| formula | symmetry | method | remark | result |
|---|---|---|---|---|
| RbIrS2 | R3m, No. 160 | r²SCAN | - | 1/ε∞ − 1/ε_0 entering the cooling rate 0.0274 |
| Th2Be2I | P63/mmc | r²SCAN | the magnetic order is undecided | maximum local magnetic moment 0.13 Bohr magnetons; spontaneous magnetization 0.09 T; spin polarization ratio at the Fermi energy (absolute value) 19 % |